A N substitutional on C paired with N in an interstitial position (N(C)–N(i)) in 4H-carborundum (quasi-cubic C site, spin moment 0 μB in charge state +2 and 1 μB in charge state +1) was studied in HISS (remark: the pair isn't bound at some charges; such barriers missed their lab check, and real ones can be far lower), where its classical activation energy for hole capture at charge +1, from the CC diagram equals 0.00 eV and its Marcus barrier height for hole trapping at the defect with charge +1 equals 0.00 eV. Within DD-r2SCAN, a Zr substitutional on Ga paired with a vacant O site (Zr(Ga)–Vac(O)) in β-gallia (C2/m, no. 12) (Ga site with 6 O at avg. 2.00 Å and O site with 4 Ga at avg. 2.01 Å, spin moment 1 μB for charge +2 and 0 μB for charge +1, metastable state at charges +2 and +1) (remark: one charge is never the lowest (negative U); the pair isn't bound at some charges; from an extrapolated curve; such barriers missed their lab check, and real ones can be far lower) is found to have an Eb,n (classical, CC diagram, q = +2 before capture) of 0.32 eV.